Simulation summary

Calculations on an O atom (neighbours Ga at 1.84 Å (which has 4 O), Ga at 1.87 Å (4 O), In at 2.18 Å (6 O)) in amorphous InGaZnO4 of low density (5.53 g/cm³) (defect-free, quenched sample 4, 1 eV broadening, energy scale calibrated to ZnO's measured peak) with r2SCAN with half a core hole (remark: not checked against measurements; a learned potential made the glass) yield a X-ray absorption cross-section σ at O K-edge peak 1 of 3 of 0.80 Mb, an O K-edge XANES peak height (absolute cross section, 2nd of 3 peaks) of 1.29 Mb and an O K-edge XANES intensity at the top of peak 3 of 3 (as a cross section) of 0.50 Mb.